Simulation summary

MACE-MPA-0 (machine-learned potential) run on MnFePd₃Ni₃ (space group P2/m, #10) finished: formation energy from the elements = -0.10 eV/atom
DFT-PBEsol run on ZrTaTi₂Si₄ (space group Pmmm, #47) finished: density of states within about 0.2 eV of the Fermi energy = 0.541 states/eV per atom
DFT-r2SCAN run on Hf5NbC6 (space group C2/m), +2.4% biaxial strain in the (001) plane finished: longest Hf bond length in the first coordination shell = 2.360 Å, strain component in the direction normal to (001) = -1.142 %
DFT (LDA) run on L12 Pt3Ga (space group Pm-3m) finished: VRH Poisson's ratio = 0.336, longitudinal sound velocity vl (polycrystalline) = 4.600 km s⁻¹, vt (polycrystal) = 2.288 km s⁻¹, Debye temperature from elastic constants = 313.4 K
MACE-MPA-0 (machine-learned potential) run on ZrTeO₅ (space group Amm2, #38) finished: formation energy from the elements = -1.96 eV/atom
PET-OMat-S+D3(BJ) (machine-learned potential) run on HfPtSe₄ (space group P2/m, #10), -2% biaxial strain in the (100) plane finished: average volume per atom = 22.2 Å³ per atom
PBE+U run on sidorenkite (Na₃MnCPO₇) finished: largest atomic spin magnetic moment = 4.638 Bohr magnetons
DFT-PBEsol run on Y2ScAlO6 (space group Fm-3m) finished: direction-averaged hole mass mh (harmonic mean) = 0.819 m_0
MACE-MPA-0 (machine-learned potential) run on WCrO6 (space group P4/mmm) finished: lowest zone-center optical phonon frequency (negative if imaginary) = -412.2 cm⁻¹
PET-OMat-S (machine-learned potential) run on CrFe₃O₆ (space group R3, #146), +2% biaxial strain in the (0001) plane finished: average volume per atom = 10.8 Å³ per atom
DFT-PBEsol run on Y₂GaInN₄ (space group R3m, #160) finished: direction-averaged hole mass mh (harmonic mean) = 0.631 m_0
MACE-MPA-0 (machine-learned potential) run on PdPTe (space group Cm, #8), -2% uniaxial strain along [100] (remark: doubtful: it relaxed to a cell whose proportions differ from the given one's by over 8%) finished: average volume per atom = 19.9 Å³ per atom
DFT-r2SCAN run on HfZr (space group R3̄m, #166) finished: average volume per atom = 22.9 Å³ per atom
DFT-PBEsol run on indium monoselenide, atomically thin sheet finished: a-axis lattice constant = 3.991 Å, average nearest-neighbor distance ⟨dNN⟩ = 2.639 Å, thickness excluding van der Waals radii = 5.343 Å
r2SCAN+D3(BJ) run on Mo3ReS4Te4 (space group Pm), at 1 GPa finished: longest S bond length in the first coordination shell = 2.596 Å, volumetric strain = -2.135 %
WC run on IrPt (space group P4/mmm, #123) finished: density of states within about 0.2 eV of the Fermi energy = 1.362 states/eV per atom, Fermi-surface average of vF = 4.582 10⁵ m/s